First-principles data

Calculations on one impact of a neutral 25 eV O atom on Cu(111) without adsorbates (at normal incidence, aiming point 0.1 Å from the highest Cu atom, line of incidence 0.10 Å from surface Cu and 1.36 Å from Cu at a depth of 2.1 Å, substrate at 0 K, depths relative to the highest substrate atom, positive into the substrate) with r2SCAN molecular dynamics (remark: one trajectory, not a mean) yield a slab kinetic energy at 0.5 fs of 0.00 eV, a slab kinetic energy at 4.1 fs of 0.00 eV, a slab kinetic energy at 7.6 fs of 0.01 eV, a slab kinetic energy at 12.2 fs of 4.45 eV, a slab kinetic energy at 13.5 fs of 10.86 eV and a slab kinetic energy at 19.1 fs of 15.61 eV.
With LAK with a full core hole on r2SCAN geometries, we obtain for an O atom (neighbours Ga at 1.87 Å (which has 4 O), Zn at 1.96 Å (4 O), Zn at 2.14 Å (4 O), Ga at 2.24 Å (5 O)) in amorphous InGaZnO4 (no defects, quench #6, broadening = 1 eV, energy calibrated to expt. ZnO peak) (remark: such values missed their lab check; a learned potential made the glass) an O K-edge absorption threshold (taken at a cross-section of 0.25 Mb) of 532.40 eV, a normalized first moment of the O K-edge XAS spectrum over 528–548 eV of 538.25 eV, a 1st peak energy in O K-XANES (of 2 peaks) of 534.5 eV and an energy of the 2nd of 2 peaks in the O K-edge XANES of 544.2 eV.
With LAK on r2SCAN geometries, we obtain for an O atom (bonded to 3 In and 1 Ga; 2.77 Å from the defect) at an O vacancy holding one H (charge +1; as H on metal; the missing O was bonded to 3 In and 1 Ga; nearest metals Ga at 2.1 Å, In at 2.2 Å, In at 2.3 Å, In at 2.6 Å and Zn at 3.6 Å) in amorphous oxide with a metal composition of In:Ga:Zn = 3:2:1 (remark: such values missed their lab check; a learned potential made the glass; the sign means little, as η is near 1) a ¹⁷O quadrupole coupling C_Q (eQV_zz/h) of 1.74 MHz.
Calculations on Mn on Si's site in 4H-SiC (P63mc) (4H polytype, quasi-cubic (k) Si site, charge -2, 5 unpaired electrons, no free-carrier scattering, 1e20 defects/cm³) with PBEsol (partly with r2SCAN force constants) + T-matrix and Boltzmann transport (remark: the same calculation in r2SCAN missed its lab check on dopants that give free carriers; the defect's scattering is probably a little low; leaves out scattering by the defect's spin or reorientation) yield an avg. phonon-defect scattering rate (ΔIFC only, f = 2 THz) of 0.13 ns⁻¹, an avg. phonon-defect scattering rate (ΔIFC only, f = 3 THz) of 0.71 ns⁻¹, an avg. phonon-defect scattering rate (ΔIFC only, f = 4 THz) of 2.6 ns⁻¹, an avg. phonon-defect scattering rate (ΔIFC only, f = 6 THz) of 38 ns⁻¹, an avg. phonon-defect scattering rate (ΔIFC only, f = 8 THz) of 130 ns⁻¹ and an avg. phonon-defect scattering rate (ΔIFC only, f = 12 THz) of 90 ns⁻¹.
With BEEF-vdW on rev-vdW-DF2 geometries, we obtain for an ordered monolayer of the thiol C12H10S (R-SH → RS* + ½ H2, R = biphenyl-4-yl) on clean Ag(111) single-crystal surface (4.63 molecules per square nanometre, with 2 in the computational cell) (remark: not checked against measurements; without the metal adatoms that real thiolates bind) a reaction energy per molecule relative to the uncoated surface and gas-phase molecules (negative = favorable) of -0.66 eV.
With rev-vdW-DF2, we obtain for the (0001) face of titanium with one ruthenium atom incorporated substitutionally in its first atomic layer (remark: magnetic, but relaxed without spin) a vertical offset of Ru above the highest atoms of the clean substrate of -0.41 Å, an off-center displacement of Ru of 0.70 Å, a minimum Ru–Ti interatomic distance of 2.45 Å, a Bader charge on Ru of -1.83 e and a largest shift in a host atom's position of 0.24 Å.
Calculations on the gas-phase reaction Hf(CH3O)(MeCp)2(CH3) + cyclo[NHSiH2NHSiH2] → Hf(NHSiH2NHSiH2CH3)(CH3O)(MeCp)2 (second reactant: a molecular model of a silazane ring of two Si; surface modeled: silicon nitride) with PBE0-D3(BJ)//ωB97X-D3(BJ) (remark: not checked against measurements; a structure keeps a stray imaginary mode) yield an enthalpy barrier at 298 K with respect to the free reactants on the singlet potential energy surface of 58.1 kJ mol⁻¹.
With r2SCAN+rVV10, we obtain for wurtzite-phase ZnO ((0001) film, 0% biaxial strain, homogeneous polarization switching via the h-BN-like structure) (remark: this method missed its lab check; real films switch at far lower fields) an intrinsic Ec from the steepest slope of the path (forward) of 28.6 MV/cm and a backward intrinsic coercive field (maximum-slope estimate from the switching path) of 28.5 MV/cm.
Calculations on Zr on Rh's site at the coherent twin boundary on (111) in Rh (Fm-3m) with r2SCAN (remark: this method missed its lab check) yield a change in fault energy per 1% of sites, estimated for a dilute random solid solution of -9.1 mJ/m².
With transition-state theory on r2SCAN-D4//PBE0-D3(BJ), we obtain for the gas-phase reaction AsBr3 + H2O → AsBr2(OH) + HBr (remark: not checked against measurements; the barrier from the reactants' complex may be much higher) a log10 of the rate per molecule in s⁻¹ at a co-reactant partial pressure of 100 Pa and 200 °C of -2.7, a log10 of the rate per molecule in s⁻¹ at a co-reactant partial pressure of 100 Pa and 300 °C of -1.8 and a log10 of the rate per molecule in s⁻¹ at a co-reactant partial pressure of 100 Pa and 400 °C of -1.1.
With PBE0-D3(BJ) on r2SCAN+rVV10 geometries, we obtain for the reaction Si-Si + HF → Si-F + H-Si of one molecule with one Si-Si bond in Si52N56H16 model of Si-rich a-SiN:H with 13% hydrogen content (lowest among the bonds of this kind examined) (remark: barely checked against measurements; the glass is a bond-switching model; probably about 0.2 eV too low, to judge by coupled cluster on molecules) a transition state energy ETS (referenced to the free gas and pristine glass) of 0.35 eV.
Calculations on gaseous OsOF3 (name: trifluorooxoosmium) with ωB97X-D3(BJ) yield a zero-point vibrational energy of 0.269 eV, a lowest vibrational frequency in the harmonic approximation of 93 cm-1 and a largest harmonic wavenumber of 1132 cm-1.
With r2SCAN, we obtain for TaLiO3 (R3c, No. 161) (LiNbO3 structure, (10-10) biaxial tension, equal in-plane strains, zero out-of-plane normal stress) (remark: past the first instability in r2SCAN) a mean in-plane true stress σ∥ (biaxial ε = 6%) of 12.8 GPa, a mean in-plane true stress σ∥ (biaxial ε = 8%) of 13.4 GPa, a mean in-plane true stress σ∥ (biaxial ε = 9%) of 13.2 GPa and a mean in-plane true stress σ∥ (biaxial ε = 10%) of 12.3 GPa.
Calculations on gaseous PdMe2 (name: dimethylpalladium) with B2GP-PLYP-D3(BJ)//ωB97X-D3(BJ) (remark: not checked against measurements) yield an IE_v of 8.35 eV, an adiabatic ionisation energy of 8.24 eV, an EA_adiab of 0.54 eV and a negative-ion vertical detachment energy of 2.53 eV.
With r2SCAN on HSE06 geometries, we obtain for an Os interstitial defect in diamond cubic Si (Fd-3m, No. 227) (charge +1, spin 1/2, about D2d symmetry, nucleus: Si with 4 Si at 2.35 Å, 5.95 Å from the atom with the most spin, mean of 4 alike) (remark: sensitive to the k-mesh; the isotropic part lacks core polarization) a ²⁹Si Fermi contact term of -9.14 MHz and an A_dip(²⁹Si) (A∥ = A_iso + 2A_dip) of -0.99 MHz.
With RPBE//r2SCAN+rVV10, we obtain for the etch step (*O)3SiH + HF(g) + H2O(g) → (*O)2SiHF + *OH + H2O(g) (HF breaking the Si-O back bond, with H2O as the proton's relay) on α-cristobalite SiO2(101) surface with 4.9 single silanols/nm² (1.63 nm² supercell) (remark: not checked against measurements; a better way to the gas may need less) a desorption energy of the gas-phase product of 0.23 eV.
Calculations on a free-standing (001) film of 8 cation layers cut from monoclinic (P21/c) HfO2 (with 2 H2O taken up on each face per 26 Å² cell) with one-shot HSE06 on r2SCAN+rVV10 orbitals and geometries (remark: not checked against measurements; sensitive to the arrangement of H; the k-mesh can miss a band edge) yield an IP (average of both sides) of 7.06 eV, a χ (mean of both faces) of 1.25 eV and a calculated electronic band gap (counting any surface states) of 5.82 eV.
With r2SCAN+SOC, we obtain for SnNi3 (Pmmn, No. 59) (with lattice parameters ordered a < b) (remark: not checked against measurements) an electron-phonon mass enhancement parameter λ of 0.142, a λtr (∥ a) of 0.147, a λtr along the b axis of 0.143, a transport electron-phonon coupling constant λtr along c of 0.147 and an Allen-Dynes logarithmic average phonon frequency of 17.9 meV.
With r2SCAN+rVV10, we obtain for the reaction Si-N + HBr → Si-Br + H-N of one molecule with one Si-N bond in a-Si2N2O (at one 1.75 Å bond picked as typical, with the attacked Si bonded to 2 O and 2 N, and the leaving N to 3 Si at angles of 131° and 132° to the bond, in the product) (remark: a learned potential made the glass) a Bader effective charge of the Si being attacked of 3.07 e, a net atomic charge of the leaving N from Bader analysis of -1.96 e, a partial charge (Bader) on the molecule's Br of -0.67 e and a net atomic charge of the transferred H from Bader analysis of 0.43 e.
With ωB97X-D3(BJ), we obtain for the reactant complex of the gas-phase protolysis Ru(EtCp)(dmpd) + HCl → Ru(EtCp)Cl + Hdmpd (singlet; Hdmpd: 2,4-dimethyl-1,3-pentadiene, dmpd: 2,4-dimethylpentadienyl) a hydrogen–carbon distance for the bond that the reaction forms of 2.41 Å and a bond order (Mayer) of the H–C bond formed on going from reactants to products of 0.03.
Calculations on As on Ge's site in diamond-cubic Ge (Fd-3m) (charge +1, no free-carrier scattering, 1e20 defects/cm³) with r2SCAN + T-matrix and Boltzmann transport (remark: this method missed its lab check on dopants that give free carriers) yield a phonon thermal conductivity at 300 K with the defect's mass mismatch but unchanged force constants of 60.4 W/m·K and a lattice thermal conductivity κL at 300 K including only the force-constant perturbation of the defect of 57.9 W/m·K.
With r2SCAN+rVV10, we obtain for the short-circuited Pt/PbTiO3/Pt heterostructure (tetragonal P4mm film, all layers (001)-oriented) (abrupt interfaces, fcc Pt metal strained to match a single-domain, TiO2-terminated film of 17 cation planes, biaxial film strain -2%) (remark: not checked against measurements) an OOP polarization at E = 0 for the atomic configuration at the center of the film of 112.4 μC/cm², a D at the film center of 112.7 μC/cm², an out-of-plane lattice strain in the center of the film relative to bulk under the same in-plane strain of 0.4 % and a bulk ⟨Δz⟩ (mean out-of-plane polar cation–anion offset) of 0.54 Å.
With scalar-relativistic PBE0, we obtain for a single gas-phase pair of neutral He and Si atoms (lowest electronic state found, relative to the separated-atom limit) (remark: not checked against measurements) a V(r = 0.6 Å) of 66.40 eV, a V(r = 0.7 Å) of 39.45 eV, a V(r = 0.8 Å) of 23.62 eV, a V(r = 0.9 Å) of 14.29 eV, a V(r = 1 Å) of 8.776 eV and a V(r = 1.1 Å) of 5.497 eV.
Calculations on the reaction SiH3OC(CH3)(CHC(CH3)(O))* → acac* + SiH3* on Si-terminated PtSi(011) (axes b < a < c) (acac: acetylacetonate) with rev-vdW-DF2 (remark: not checked against measurements; a lower, chelated state may have been missed) yield a ΔE of reaction with adsorbates at infinite separation of -0.15 eV.
Calculations on an O atom (bonded to 2 Ga and 1 Zn; 3.68 Å from the defect) at interstitial H (charge -1; as a hydroxyl; nearest metals Zn at 2.3 Å, Zn at 2.4 Å, Ga at 2.4 Å, Zn at 2.7 Å and Zn at 2.9 Å) in amorphous oxide with a metal composition of In:Ga:Zn = 1:3:6 with LAK on r2SCAN geometries (remark: such values missed their lab check; a learned potential made the glass; metals trap two of the electrons, and in HSE06 such forms are almost never as stable as charge +1) yield a ¹⁷O quadrupole coupling C_Q (eQV_zz/h) of 4.33 MHz.
Calculations on gaseous BMe2(StBu) (name: (tert-butanethiolato)dimethylborane) with r2SCAN-D4//ωB97X-D3(BJ) (remark: not checked against measurements) yield an IE_v of 8.97 eV and an adiabatic ionisation energy of 8.34 eV.
With ωB97M-V//ωB97X-D3(BJ), we obtain for the gas-phase reaction of CuI with H2 giving the oxidative-addition product CuH2I (remark: this method missed its lab check on transition metals' reaction enthalpies; a species has a lower, rearranged form; the path may end in a higher isomer of the product; a species is a high-lying triplet, not what would really form) an enthalpy of reaction at 298 K of 260.2 kJ mol⁻¹, a molar Gibbs energy change on reaction at 100 °C and a pressure of 1 bar of 289.2 kJ mol⁻¹, a molar Gibbs energy change on reaction at 200 °C and a pressure of 1 bar of 297.2 kJ mol⁻¹, a molar Gibbs energy change on reaction at 300 °C and a pressure of 1 bar of 305.0 kJ mol⁻¹ and a molar Gibbs energy change on reaction at 400 °C and a pressure of 1 bar of 312.9 kJ mol⁻¹.
With PBE0-D3(BJ)//ωB97X-D3(BJ), we obtain for the gas-phase dissociative electron attachment e⁻ + BF3(NHMe2) → BF3⁻ + HNMe2 (remark: not checked against measurements) a reaction threshold energy from thermochemistry at 0 K of 1.62 eV.
With HSE06-D3//r2SCAN+rVV10, we obtain for AlMe2(OiPr) adsorbed on bare rutile TiO2(110) (coverage 0.87 per nm², reacted: split into AlC4H10O (on O and Ti) and CH3 (on Ti), 1 Al-C bond opened) (remark: not checked against measurements; depends on the slab's thickness; counts from the monomer, though the vapour can be largely dimers; other products may be lower) an E_ads for reactive adsorption from the gas phase (negative if exothermic) of -3.36 eV.
With ωB97M-V//ωB97X-D3(BJ), we obtain for the gas-phase dissociation SiCl(OEt)⁺ → Si(OEt)⁺ + Cl (remark: not checked against measurements) a dissociation energy at 0 K of 1.64 eV.
With ωB97X-D3(BJ), we obtain for gaseous MoO(NH2NH)(OH)Cl2 a dipole moment μ of 6.58 D.
With HSE06 (relaxed in HSE06) + transition-state theory with r2SCAN prefactors, we obtain for hydrogen interstitial (H_i) in a-In-Ga-Zn-O with In:Ga:Zn = 2:3:1 (remark: a learned potential made the glass; the activation energy is too high, to judge by measurements) a σ(Ea) of the defect diffusivity across samples, q = +1, T = 100–400 °C of 0.15 eV.